DFT results

According to r2SCAN, tetragonal Sc<sub>2</sub>AlH<sub>2</sub> in I4/mmm has a formation energy of -0.6 eV per atom. At the r2SCAN level, GdScGe2O7 in C2 shows a formation energy of -2.8 eV per atom.